Sr₄NiPd₃B₄N₄ in Pm
functional: DFT-r2SCAN
specific surface energy of the easiest face in its most favourable termination: 0.58 J m⁻²
work function ϕ of the energetically favoured termination of the easiest-to-form crystal face: 3.11 eV

CdBeTe₂ in P4₁2₁2
functional: r2SCAN+rVV10
mean atomic volume: 29.0 Å3/atom